Relaxed structures from a DFT study of the etch step CH3Cl(g) → CH3 (on 3 Co) + Cl (on 3 Co) (CH3Cl breaking its C-Cl bond) on bare Co(0001)

They can include metastable forms and reference structures, such as a clean host or a free molecule. Learned potentials proposed many of the starting structures, and made any amorphous part.

A slab (CClCo64H3, net moment 114.6 μB), relaxed in r2SCAN+rVV10 with the first 32 atoms held:
69
Lattice="9.8533 0 0 -4.9267 8.5332 0 0 0 22.5" pbc="T T F"
Co 0 1.422 6
Co 2.463 1.422 6
Co 4.927 1.422 6
Co 7.39 1.422 6
Co -1.232 3.555 6
Co 1.232 3.555 6
Co 3.695 3.555 6
Co 6.158 3.555 6
Co -2.463 5.689 6
Co 0 5.689 6
Co 2.463 5.689 6
Co 4.927 5.689 6
Co -3.695 7.822 6
Co -1.232 7.822 6
Co 1.232 7.822 6
Co 3.695 7.822 6
Co 1.232 0.711 8.001
Co 3.695 0.711 8.001
Co 6.158 0.711 8.001
Co 8.622 0.711 8.001
Co 0 2.844 8.001
Co 2.463 2.844 8.001
Co 4.927 2.844 8.001
Co 7.39 2.844 8.001
Co -1.232 4.978 8.001
Co 1.232 4.978 8.001
Co 3.695 4.978 8.001
Co 6.158 4.978 8.001
Co -2.463 7.111 8.001
Co 0 7.111 8.001
Co 2.463 7.111 8.001
Co 4.927 7.111 8.001
Co 0.01 1.416 10.089
Co 2.443 1.417 10.084
Co 4.923 1.428 10.054
Co 7.387 1.426 10.058
Co -1.238 3.557 10.055
Co 1.228 3.562 10.057
Co 3.69 3.557 10.057
Co 6.153 3.559 10.067
Co -2.47 5.689 10.054
Co -0.005 5.691 10.061
Co 2.458 5.692 10.062
Co 4.923 5.691 10.055
Co -3.7 7.842 10.083
Co -1.232 7.823 10.051
Co 1.227 7.825 10.063
Co 3.686 7.824 10.057
Co 3.707 0.712 11.965
Co 6.152 0.713 11.987
Co 8.602 0.714 11.979
Co 4.923 2.847 11.989
Co 7.384 2.848 11.989
Co -0.012 2.864 11.971
Co 2.465 2.858 11.977
Co -1.235 4.981 11.985
Co 1.226 4.983 11.987
Co 3.69 4.981 11.985
Co 6.153 4.981 11.989
Co -2.457 7.099 11.965
Co -0.004 7.112 11.986
Co 2.459 7.112 11.987
Co 4.916 7.1 11.972
Co 1.231 0.711 12.121
Cl 1.172 0.825 14.559
H -1.828 8.011 14.836
H -3.346 7.063 14.953
C -2.832 7.973 15.254
H -2.83 8.103 16.332

A slab (CClCo64H3, net moment 114.6 μB), relaxed in r2SCAN+rVV10 with the first 32 atoms held:
69
Lattice="9.8533 0 0 -4.9267 8.5332 0 0 0 22.5" pbc="T T F"
Co 0 1.422 6
Co 2.463 1.422 6
Co 4.927 1.422 6
Co 7.39 1.422 6
Co -1.232 3.555 6
Co 1.232 3.555 6
Co 3.695 3.555 6
Co 6.158 3.555 6
Co -2.463 5.689 6
Co 0 5.689 6
Co 2.463 5.689 6
Co 4.927 5.689 6
Co -3.695 7.822 6
Co -1.232 7.822 6
Co 1.232 7.822 6
Co 3.695 7.822 6
Co 1.232 0.711 8.001
Co 3.695 0.711 8.001
Co 6.158 0.711 8.001
Co 8.622 0.711 8.001
Co 0 2.844 8.001
Co 2.463 2.844 8.001
Co 4.927 2.844 8.001
Co 7.39 2.844 8.001
Co -1.232 4.978 8.001
Co 1.232 4.978 8.001
Co 3.695 4.978 8.001
Co 6.158 4.978 8.001
Co -2.463 7.111 8.001
Co 0 7.111 8.001
Co 2.463 7.111 8.001
Co 4.927 7.111 8.001
Co 0.01 1.416 10.084
Co 2.444 1.416 10.086
Co 4.92 1.426 10.058
Co 7.385 1.426 10.054
Co -1.24 3.557 10.054
Co 1.227 3.563 10.053
Co 3.693 3.557 10.054
Co 6.152 3.558 10.068
Co -2.47 5.69 10.055
Co -0.005 5.691 10.062
Co 2.458 5.691 10.062
Co 4.924 5.692 10.057
Co -3.7 7.842 10.089
Co -1.233 7.823 10.056
Co 1.227 7.824 10.062
Co 3.687 7.822 10.057
Co 3.703 0.713 11.977
Co 6.155 0.713 11.986
Co 8.602 0.714 11.969
Co 4.921 2.846 11.99
Co 7.386 2.846 11.989
Co -0.012 2.86 11.967
Co 2.467 2.861 11.969
Co -1.234 4.978 11.985
Co 1.228 4.981 11.987
Co 3.691 4.98 11.984
Co 6.155 4.978 11.99
Co -2.456 7.096 11.97
Co -0.002 7.11 11.987
Co 2.458 7.112 11.987
Co 4.915 7.101 11.979
Co 1.225 0.715 12.123
Cl 1.289 0.557 14.554
H 0.89 2.861 14.921
H -0.617 1.892 14.991
C 0.423 1.955 15.299
H 0.537 1.857 16.375

A slab (CClCo64H3, net moment 114.6 μB), relaxed in r2SCAN+rVV10 with the first 32 atoms held:
69
Lattice="9.8533 0 0 -4.9267 8.5332 0 0 0 25" pbc="T T F"
Co 0 1.422 6
Co 2.463 1.422 6
Co 4.927 1.422 6
Co 7.39 1.422 6
Co -1.232 3.555 6
Co 1.232 3.555 6
Co 3.695 3.555 6
Co 6.158 3.555 6
Co -2.463 5.689 6
Co 0 5.689 6
Co 2.463 5.689 6
Co 4.927 5.689 6
Co -3.695 7.822 6
Co -1.232 7.822 6
Co 1.232 7.822 6
Co 3.695 7.822 6
Co 1.232 0.711 8.001
Co 3.695 0.711 8.001
Co 6.158 0.711 8.001
Co 8.622 0.711 8.001
Co 0 2.844 8.001
Co 2.463 2.844 8.001
Co 4.927 2.844 8.001
Co 7.39 2.844 8.001
Co -1.232 4.978 8.001
Co 1.232 4.978 8.001
Co 3.695 4.978 8.001
Co 6.158 4.978 8.001
Co -2.463 7.111 8.001
Co 0 7.111 8.001
Co 2.463 7.111 8.001
Co 4.927 7.111 8.001
Co 0.01 1.416 10.089
Co 2.443 1.417 10.084
Co 4.923 1.428 10.054
Co 7.387 1.426 10.058
Co -1.238 3.557 10.055
Co 1.228 3.562 10.057
Co 3.69 3.557 10.057
Co 6.153 3.559 10.067
Co -2.47 5.689 10.054
Co -0.005 5.691 10.061
Co 2.458 5.692 10.062
Co 4.923 5.691 10.055
Co -3.7 7.842 10.083
Co -1.232 7.823 10.051
Co 1.227 7.825 10.063
Co 3.686 7.824 10.057
Co 3.707 0.712 11.965
Co 6.152 0.713 11.987
Co 8.602 0.714 11.979
Co 4.923 2.847 11.989
Co 7.384 2.848 11.989
Co -0.012 2.864 11.971
Co 2.465 2.858 11.977
Co -1.235 4.981 11.985
Co 1.226 4.983 11.987
Co 3.69 4.981 11.985
Co 6.153 4.981 11.989
Co -2.457 7.099 11.965
Co -0.004 7.112 11.986
Co 2.459 7.112 11.987
Co 4.916 7.1 11.972
Co 1.231 0.711 12.121
Cl 1.172 0.825 14.559
H -1.828 8.011 14.836
H -3.346 7.063 14.953
C -2.832 7.973 15.254
H -2.83 8.103 16.332

A slab (CClCo64H3, net moment 114.6 μB), relaxed in r2SCAN+rVV10 with the first 32 atoms held:
69
Lattice="9.8533 0 0 -4.9267 8.5332 0 0 0 25" pbc="T T F"
Co 0 1.422 6
Co 2.463 1.422 6
Co 4.927 1.422 6
Co 7.39 1.422 6
Co -1.232 3.555 6
Co 1.232 3.555 6
Co 3.695 3.555 6
Co 6.158 3.555 6
Co -2.463 5.689 6
Co 0 5.689 6
Co 2.463 5.689 6
Co 4.927 5.689 6
Co -3.695 7.822 6
Co -1.232 7.822 6
Co 1.232 7.822 6
Co 3.695 7.822 6
Co 1.232 0.711 8.001
Co 3.695 0.711 8.001
Co 6.158 0.711 8.001
Co 8.622 0.711 8.001
Co 0 2.844 8.001
Co 2.463 2.844 8.001
Co 4.927 2.844 8.001
Co 7.39 2.844 8.001
Co -1.232 4.978 8.001
Co 1.232 4.978 8.001
Co 3.695 4.978 8.001
Co 6.158 4.978 8.001
Co -2.463 7.111 8.001
Co 0 7.111 8.001
Co 2.463 7.111 8.001
Co 4.927 7.111 8.001
Co 0.011 1.416 10.081
Co 2.443 1.417 10.089
Co 4.921 1.427 10.056
Co 7.384 1.427 10.052
Co -1.239 3.558 10.052
Co 1.228 3.563 10.055
Co 3.691 3.557 10.057
Co 6.152 3.559 10.067
Co -2.47 5.691 10.056
Co -0.005 5.692 10.063
Co 2.458 5.692 10.064
Co 4.923 5.692 10.057
Co -3.701 7.842 10.09
Co -1.233 7.823 10.056
Co 1.227 7.825 10.063
Co 3.687 7.821 10.054
Co 3.707 0.712 11.973
Co 6.155 0.714 11.986
Co 8.601 0.714 11.963
Co 4.923 2.846 11.988
Co 7.386 2.847 11.986
Co -0.013 2.86 11.965
Co 2.465 2.858 11.978
Co -1.235 4.978 11.986
Co 1.227 4.981 11.989
Co 3.689 4.98 11.986
Co 6.155 4.979 11.989
Co -2.457 7.099 11.973
Co 0 7.111 11.989
Co 2.458 7.114 11.989
Co 4.915 7.101 11.977
Co 1.225 0.714 12.122
Cl 1.32 0.618 14.558
H 8.854 0.947 14.894
H -0.082 2.487 14.947
C -0.111 1.45 15.272
H -0.021 1.359 16.35

A slab (CClCo64H3, net moment 114.6 μB), relaxed in r2SCAN+rVV10 with the first 32 atoms held:
69
Lattice="9.8533 0 0 -4.9267 8.5332 0 0 0 25" pbc="T T F"
Co 0 1.422 6
Co 2.463 1.422 6
Co 4.927 1.422 6
Co 7.39 1.422 6
Co -1.232 3.555 6
Co 1.232 3.555 6
Co 3.695 3.555 6
Co 6.158 3.555 6
Co -2.463 5.689 6
Co 0 5.689 6
Co 2.463 5.689 6
Co 4.927 5.689 6
Co -3.695 7.822 6
Co -1.232 7.822 6
Co 1.232 7.822 6
Co 3.695 7.822 6
Co 1.232 0.711 8.001
Co 3.695 0.711 8.001
Co 6.158 0.711 8.001
Co 8.622 0.711 8.001
Co 0 2.844 8.001
Co 2.463 2.844 8.001
Co 4.927 2.844 8.001
Co 7.39 2.844 8.001
Co -1.232 4.978 8.001
Co 1.232 4.978 8.001
Co 3.695 4.978 8.001
Co 6.158 4.978 8.001
Co -2.463 7.111 8.001
Co 0 7.111 8.001
Co 2.463 7.111 8.001
Co 4.927 7.111 8.001
Co 0.01 1.416 10.09
Co 2.443 1.417 10.086
Co 4.923 1.428 10.054
Co 7.387 1.426 10.058
Co -1.238 3.557 10.056
Co 1.228 3.562 10.058
Co 3.69 3.557 10.058
Co 6.153 3.559 10.068
Co -2.47 5.689 10.054
Co -0.005 5.691 10.061
Co 2.458 5.692 10.062
Co 4.923 5.691 10.055
Co -3.7 7.841 10.082
Co -1.232 7.823 10.051
Co 1.227 7.825 10.062
Co 3.686 7.824 10.057
Co 3.708 0.712 11.966
Co 6.153 0.713 11.986
Co 8.602 0.714 11.978
Co 4.923 2.846 11.99
Co 7.384 2.848 11.989
Co -0.013 2.863 11.972
Co 2.465 2.858 11.978
Co -1.235 4.981 11.986
Co 1.226 4.983 11.988
Co 3.69 4.981 11.986
Co 6.153 4.981 11.989
Co -2.456 7.099 11.963
Co -0.002 7.113 11.985
Co 2.459 7.112 11.986
Co 4.916 7.1 11.971
Co 1.231 0.711 12.12
Cl 1.151 0.803 14.56
H -1.798 8.069 14.841
H -3.274 7.054 14.919
C -2.804 7.98 15.244
H -2.824 8.088 16.324

A slab (CClCo64H3, net moment 114.6 μB), relaxed in r2SCAN+rVV10 with the first 32 atoms held:
69
Lattice="9.8533 0 0 -4.9267 8.5332 0 0 0 25" pbc="T T F"
Co 0 1.422 6
Co 2.463 1.422 6
Co 4.927 1.422 6
Co 7.39 1.422 6
Co -1.232 3.555 6
Co 1.232 3.555 6
Co 3.695 3.555 6
Co 6.158 3.555 6
Co -2.463 5.689 6
Co 0 5.689 6
Co 2.463 5.689 6
Co 4.927 5.689 6
Co -3.695 7.822 6
Co -1.232 7.822 6
Co 1.232 7.822 6
Co 3.695 7.822 6
Co 1.232 0.711 8.001
Co 3.695 0.711 8.001
Co 6.158 0.711 8.001
Co 8.622 0.711 8.001
Co 0 2.844 8.001
Co 2.463 2.844 8.001
Co 4.927 2.844 8.001
Co 7.39 2.844 8.001
Co -1.232 4.978 8.001
Co 1.232 4.978 8.001
Co 3.695 4.978 8.001
Co 6.158 4.978 8.001
Co -2.463 7.111 8.001
Co 0 7.111 8.001
Co 2.463 7.111 8.001
Co 4.927 7.111 8.001
Co 0.011 1.418 10.083
Co 2.445 1.417 10.089
Co 4.922 1.427 10.057
Co 7.385 1.429 10.053
Co -1.236 3.557 10.058
Co 1.228 3.562 10.057
Co 3.693 3.557 10.057
Co 6.155 3.559 10.068
Co -2.469 5.692 10.057
Co -0.003 5.692 10.062
Co 2.459 5.692 10.062
Co 4.925 5.689 10.054
Co -3.698 7.842 10.084
Co -1.232 7.823 10.057
Co 1.228 7.826 10.061
Co 3.688 7.823 10.05
Co 3.709 0.714 11.973
Co 6.157 0.713 11.986
Co 8.601 0.713 11.962
Co 4.927 2.849 11.991
Co 7.387 2.845 11.989
Co -0.009 2.858 11.976
Co 2.471 2.862 11.973
Co -1.234 4.981 11.987
Co 1.229 4.983 11.986
Co 3.692 4.982 11.987
Co 6.154 4.981 11.99
Co -2.46 7.103 11.976
Co 0 7.113 11.985
Co 2.46 7.114 11.984
Co 4.914 7.1 11.965
Co 1.224 0.713 12.12
Cl 1.337 0.807 14.559
H 8.897 0.323 14.891
H 4.994 7.386 14.971
C 4.889 8.423 15.281
H 0.038 0.002 16.358

A slab (CClCo64H3, net moment 114.8 μB), relaxed in r2SCAN+rVV10 with the first 32 atoms held:
69
Lattice="9.8533 0 0 -4.9267 8.5332 0 0 0 25" pbc="T T F"
Co 0 1.422 6
Co 2.463 1.422 6
Co 4.927 1.422 6
Co 7.39 1.422 6
Co -1.232 3.555 6
Co 1.232 3.555 6
Co 3.695 3.555 6
Co 6.158 3.555 6
Co -2.463 5.689 6
Co 0 5.689 6
Co 2.463 5.689 6
Co 4.927 5.689 6
Co -3.695 7.822 6
Co -1.232 7.822 6
Co 1.232 7.822 6
Co 3.695 7.822 6
Co 1.232 0.711 8.001
Co 3.695 0.711 8.001
Co 6.158 0.711 8.001
Co 8.622 0.711 8.001
Co 0 2.844 8.001
Co 2.463 2.844 8.001
Co 4.927 2.844 8.001
Co 7.39 2.844 8.001
Co -1.232 4.978 8.001
Co 1.232 4.978 8.001
Co 3.695 4.978 8.001
Co 6.158 4.978 8.001
Co -2.463 7.111 8.001
Co 0 7.111 8.001
Co 2.463 7.111 8.001
Co 4.927 7.111 8.001
Co -2.469 5.687 10.047
Co -1.233 7.829 10.047
Co 0.008 1.422 10.075
Co 2.449 1.419 10.073
Co 4.921 1.429 10.063
Co 7.383 1.426 10.051
Co -1.237 3.555 10.054
Co 1.227 3.562 10.06
Co 3.691 3.558 10.052
Co 6.15 3.557 10.063
Co -0.004 5.691 10.061
Co 2.456 5.69 10.059
Co 4.922 5.703 10.074
Co -3.71 7.83 10.113
Co 1.229 7.828 10.054
Co 3.7 7.815 10.077
Co 3.698 0.713 11.98
Co 6.149 0.713 11.987
Co 8.587 0.732 11.957
Co 2.46 2.842 11.98
Co -0.008 2.855 11.979
Co 4.913 2.852 11.991
Co 7.383 2.852 11.987
Co -1.23 4.974 11.98
Co 1.232 4.978 11.986
Co 3.696 4.982 11.98
Co 6.158 4.975 11.98
Co -2.423 7.087 11.952
Co 0.004 7.111 11.979
Co 2.451 7.113 11.979
Co 1.226 0.721 12.088
Co 4.916 7.113 12.095
Cl -4.378 8.2 14.274
H -2.291 7.081 14.559
C -3.06 7.41 15.257
H -3.521 6.573 15.772
H -2.69 8.171 15.937
